First-principles data

With RPBE//rev-vdW-DF2, we obtain for the reaction CHCHC* → CHC* + CH* on Si-terminated tetragonal WSi2(112) (remark: not checked against measurements; the surface itself rearranges) a reaction energy at infinite separation of the adsorbed species of 0.29 eV. With PBEsol on r2SCAN+rVV10 geometries, we obtain for a short-circuited ZrB₂(0001)/GaN(0001)/ZrB₂(0001) capacitor with a wurtzite film and B-terminated electrodes (thickness = 8 cation planes, misfit strain applied to the AlB₂-type ZrB₂ electrodes, abrupt interfaces and a single domain assumed) (remark: the same calculation in r2SCAN+rVV10 missed its lab check; sensitive to the k-mesh; a band edge is near the Fermi level in r2SCAN+rVV10, so carriers may spill into the film; includes any change in the interface's bonding) a change in electron Schottky barrier height on polarization reversal (P away from minus toward the electrode) of -1.23 eV. With r2SCAN+rVV10, we obtain for an anatase cell of 8 TiO₂ units with 1 of its titanium atoms replaced by zirconium ((101) film at +2% biaxial strain, space group P1, the ideal anatase cell's axes) (remark: not checked against measurements; includes local shifts around the defects) a polar displacement parallel to a averaged over titanium sites of 0.005 angstrom, a b component of the average Ti polar displacement of 0.011 angstrom and a mean polar off-centring of titanium along the c axis of 0.003 angstrom. With hybrid DFT (HSE06), we obtain for Sb_Ta in anosovite-type tantalum(V) nitride (8f site, CN = 6 (N), mean bond length 2.09 Å, with elemental-phase reservoirs) (remark: a hybrid suits this metal reservoir poorly; not checked against measurements) a defect formation energy E^f for a mid-gap Fermi level of 5.39 eV, a most stable charge state with the Fermi level at midgap of 0.00 e and an E_f(q = 0, EF = E_VBM) of 5.39 eV. Calculations on an In_Si-Feᵢ pair in diamond cubic silicon (charge +1, spin 2, about Cs symmetry, nucleus: Si with 4 Si at 2.36 Å, 5.93 Å from the atom with the most spin, mean of 2 alike) with hybrid DFT (HSE06) (remark: the isotropic part lacks core polarization) yield an isotropic hyperfine interaction with the ²⁹Si nucleus of -3.27 MHz and an A_dip(²⁹Si) (A∥ = A_iso + 2A_dip) of -0.69 MHz. With r2SCAN+rVV10, we obtain for non-polar orthorhombic HfO₂ (space group Pbcn) (+2% biaxial strain relative to the polar phase's (101) plane, lowest-energy orientation for this phase) (remark: not checked against measurements) a shortest cell edge in the pseudocubic setting of 4.950 angstrom, a second-longest pseudocubic lattice parameter of 5.119 angstrom and a largest of the three pseudocubic cell lengths of 5.632 angstrom. With rev-vdW-DF2 with HSE06 band edges, we obtain for Se_Si in FeSi-type ruthenium monosilicide (atoms exchanged with reservoirs of the pure elements) (remark: an unsure finite-size correction; not checked against measurements) a defect formation energy E^f for a mid-gap Fermi level of 2.46 eV and a most stable charge state with the Fermi level at midgap of 2 e. With transition-state theory on rev-vdW-DF2//r2SCAN+rVV10, we obtain for the reaction Ru(chd)(CO)3 → C9H7O3Ru* + H* (by C-H scission, on the surface's metal atoms; Ru(chd)(CO)3 = tricarbonyl(1,3-cyclohexadiene)ruthenium) at a full inhibitor layer of butanethiol (bound by BuSH → C4H9S* + ½ H2; 5.6 per nm²), less one molecule per cell, on bare TiN(100) slab (1.78 nm² surface unit cell, gas-phase pressure of 10 Pa) (remark: not checked against measurements; from a constrained structure, not a true saddle; the reference layer relaxed to a lower form; with estimated vibrations) a log10 k_fwd (k_fwd in s⁻¹, adsorbed reactant) at 250 °C of -17.8.